non-crystalline In–Ga–Zn oxide with [In]:[Ga]:[Zn] = 2:1:3, O atom (bonded to 2 In and 1 Ga at 1.83 to 2.16 Å), quenched sample no. 5, free of defects by r²SCAN with semicore states (remark: such values missed their lab check; a learned potential made the glass) -> electric quadrupole coupling constant C_Q of the O-17 nucleus 3.85 MHz
amorphous In-Zn oxide (In:Zn = 1:5), O atom (bonded to 2 In and 2 Zn; 2.91 Å from the defect) at interstitial H (charge +1; as a hydroxyl; nearest metals Zn at 2.2 Å, Zn at 2.4 Å, Zn at 2.6 Å, Zn at 2.7 Å and In at 2.8 Å) by r2SCAN (remark: such values missed their lab check; a learned potential made the glass; the sign means little, as η is near 1) -> electric quadrupole coupling constant C_Q of the O-17 nucleus -1.63 MHz, η (EFG) 0.90
amorphous In-Ga-Zn oxide (In:Ga:Zn = 2:3:1), O atom (bonded to 1 In, 1 Ga and 1 Zn; 2.83 Å from the defect) at interstitial H (charge -1; as H on metal; nearest metals Ga at 1.7 Å, Zn at 1.7 Å, Ga at 2.5 Å, In at 3.5 Å and In at 3.6 Å) by r2SCAN (remark: such values missed their lab check; a learned potential made the glass; usually not the lowest form at this charge; includes a lasting rearrangement of the glass) -> electric quadrupole coupling constant C_Q of the O-17 nucleus -5.89 MHz, η (EFG) 0.82
amorphous ternary oxide containing indium and gallium in a mole ratio of 1 to 2, O atom (bonded to 1 In and 3 Ga; 3.38 Å from the defect) at an O vacancy (charge 0; the missing O was bonded to 3 In and 1 Ga; nearest metals In at 1.7 Å, Ga at 2.1 Å, In at 2.3 Å, In at 2.4 Å and Ga at 3.0 Å) by r2SCAN (remark: such values missed their lab check; a learned potential made the glass) -> electric quadrupole coupling constant C_Q of the O-17 nucleus 1.92 MHz, η (EFG) 0.51
amorphous In-Zn oxide (In:Zn = 2:1), O atom (bonded to 3 In and 1 Zn at 1.89 to 2.33 Å), defect-free, quenched sample 3 by r²SCAN with semicore states (remark: such values missed their lab check; a learned potential made the glass) -> electric quadrupole coupling constant C_Q of the O-17 nucleus 1.46 MHz
non-crystalline In–Ga–Zn oxide with [In]:[Ga]:[Zn] = 3:2:1, O atom (bonded to 2 Ga and 1 Zn at 1.82 to 1.96 Å), quenched sample no. 6, free of defects by r²SCAN with semicore states (remark: such values missed their lab check; a learned potential made the glass) -> electric quadrupole coupling constant C_Q of the O-17 nucleus 4.92 MHz
amorphous Ga2O3, O atom (bonded to 3 Ga at 1.85 to 1.89 Å) (the lower in coupling of 2 such), defect-free, quenched sample 7 by LAK on r²SCAN geometries (remark: such values missed their lab check; a learned potential made the glass) -> electric quadrupole coupling constant C_Q of the O-17 nucleus 5.15 MHz
amorphous In-Zn oxide (In:Zn = 5:1), O atom (bonded to 4 In and 1 Zn at 2.11 to 2.47 Å), defect-free, quenched sample 3 by r²SCAN with semicore states (remark: such values missed their lab check; a learned potential made the glass) -> electric quadrupole coupling constant C_Q of the O-17 nucleus -2.60 MHz
non-crystalline In–Ga–Zn oxide with [In]:[Ga]:[Zn] = 1:2:1, O atom (bonded to 2 In and 1 Ga; 3.13 Å from the defect) at an O vacancy with one H 2.3 Å away (charge -1; as H on metal; the missing O was bonded to 1 In, 2 Ga and 1 Zn; the metals nearest to the vacant site are Ga at 1.6 Å, In at 1.7 Å, Ga at 2.5 Å, Zn at 2.6 Å and In at 3.7 Å) by r2SCAN (remark: such values missed their lab check; a learned potential made the glass; metals trap two of the electrons, and in HSE06 such forms are almost never as stable as charge +1) -> electric quadrupole coupling constant C_Q of the O-17 nucleus 3.93 MHz, η (EFG) 0.48
amorphous Ga-Zn oxide (Ga:Zn = 1:1), O atom (neighbours Ga at 1.83 Å (which has 4 O), Zn at 1.94 Å (4 O), Zn at 2.01 Å (5 O); 1.5 Å from the defect) at an O vacancy (charge +2; the missing O was bonded to 4 Zn; nearest metals Zn at 1.8 Å, Zn at 2.1 Å, Zn at 2.4 Å, Zn at 2.5 Å and Ga at 3.0 Å) by r2SCAN (remark: such values missed their lab check; a learned potential made the glass) -> electric quadrupole coupling constant C_Q of the O-17 nucleus 5.31 MHz, η (EFG) 0.56
amorphous ternary oxide containing gallium and zinc in a mole ratio of 1 to 5, O atom (bonded to 4 Zn at 1.87 to 2.05 Å), quenched sample no. 7, free of defects by LAK on r²SCAN geometries (remark: such values missed their lab check; a learned potential made the glass) -> electric quadrupole coupling constant C_Q of the O-17 nucleus 2.48 MHz
amorphous Ga-Zn oxide (Ga:Zn = 1:2), O atom (bonded to 1 Ga and 2 Zn at 1.81 to 1.95 Å), defect-free, quenched sample 3 by LAK on r²SCAN geometries (remark: such values missed their lab check; a learned potential made the glass) -> electric quadrupole coupling constant C_Q of the O-17 nucleus 5.00 MHz